Computed values

Calculations on monoclinic C₈H₈INO (space group No. 14) with r2SCAN+rVV10 yield an energy above the ground-state hull of 220 meV/atom, a cohesion energy of 4.85 eV atom⁻¹, a volumetric mass density of 2.06 g cm⁻³ and a heat of formation with spin-orbit effects included of -0.139 eV atom⁻¹.
With r2SCAN+U, we obtain for brannerite-type CuV₂O₆ (space group No. 12) a NN V–O separation of 1.65 angstrom and a NN Cu–O separation of 1.89 angstrom.